Simulation summary

crystal & symmetry & functional & G_Hill [GPa] & polycrystalline Young's modulus (Hill) [GPa] & elastic stiffness coefficient c11 [GPa] & elastic stiffness coefficient c12 [GPa] & elastic stiffness coefficient c13 [GPa] & elastic stiffness coefficient c33 [GPa] \\
\hline
ordered Sn1.25Ge0.75Pb & P3m1, No. 156 & MACE-MPA-0 (machine-learned potential) & 9.36 & 25.67 & 45.60 & 27.31 & 26.30 & 49.03 \\